First-principles data

Mg4Mn4Si3Ge in I4mm, +0.5% uniaxial strain along [110] by hybrid DFT (HSE06) (remark: not the ground state) → magnetic moment per atom 1.36 Bohr magnetons per atom
Ga2AlLi3O6 in P-31m by DFT-PBEsol (remark: without LO-TO splitting) → maximum zone-center phonon frequency (no LO-TO splitting) 667 cm^-1
Ga2InYN4 in I-4, -3.6% (001) biaxial strain by hybrid DFT (HSE06) → calculated energy gap 2.61 eV
Pb3CdS4 in Pmmm by r2SCAN+rVV10+SOC → atomic volume 24.5 Å³/atom
ZrNiF6 in Fm-3m, -0.75% (001) biaxial strain by PBE0-1/3 → maximum spin magnetic moment on a single atom 1.835 μB, strain energy 1.376 meV atom⁻¹, average in-plane stress (tensile positive) -1.876 GPa
CdAg2SiSe4 in I-42m by hybrid DFT (HSE06) → calculated minimum direct energy gap 1.440 eV
Sn3Se4TeS in Cm by r2SCAN+rVV10 → E_f -0.40 eV atom⁻¹
In4Ga2P3As3 in Pmm2 by PET-MAD-S 1.6 (machine-learned potential) (remark: without LO-TO splitting) → maximum zone-center phonon frequency (no LO-TO splitting) 342 cm^-1
Al2AsSb in R3m by r2SCAN+D3(BJ) → direction-averaged hole mass m_h (harmonic mean) 0.227 m₀
GaCuPtMg in F-43m by hybrid DFT (HSE06) → atomic volume 14.7 Å³/atom
BiFeO4 in Cmmm by LDA+U → magnetic moment per atom 0.83 Bohr magnetons per atom
Ni2B in I4/mcm, +1% (001) biaxial strain by DFT (r2SCAN) → strain perpendicular to the (001) plane -0.909 %
GaAl2Zr6N3 in C2/m by AM05 (remark: doubtful: it includes the strain energy of another functional's geometry) → energy of mixing ΔE_mix (reference states: Zr2GaN and Zr2AlN, both in space group R-3m) 3.427 meV atom⁻¹
ScSrCsI6 in P312 by PET-OMAD-S (machine-learned potential) (remark: without LO-TO splitting) → maximum zone-center phonon frequency (no LO-TO splitting) 208 cm^-1
ordered Ge0.5Si0.5C in P-4m2, at p = 2 GPa by DFT-PBEsol → lowest optical phonon frequency at Γ (imaginary shown as negative) 282.8 cm^-1, mean high-frequency relative permittivity 7.536, average κ_L at room temperature 230.6 W m-1 K-1, κ_ph(300 K) perpendicular to the c axis 250.7 W m-1 K-1, lattice thermal conductivity parallel to c (300 K) 190.4 W m-1 K-1, isotropic average of the lattice thermal conductivity tensor at room temperature in the absence of isotopic disorder 361.2 W m-1 K-1
delafossite CuLaO2 in R-3m, uniaxial strain ε = +1% along [11-20] by SCAN0 → calculated minimum direct energy gap 4.836 eV, strain energy 0.534 meV atom⁻¹, uniaxial normal stress (compression negative) 1.363 GPa